First-principles data

wurtzite GaN (P63mc), Mg on Ga's site next to interstitial Be, charge +1, Cs symmetry, local vibrational mode: the 8th highest of 8, mostly of atoms other than the defect's Be, in a phonon gap
functional: r²SCAN
remark: its lab check passed, but had no case like this
isotope shift of the harmonic wavenumber (²⁶Mg in place of ²⁴Mg at a Mg 2.26 Å from the defect's Be): -2.2 cm-1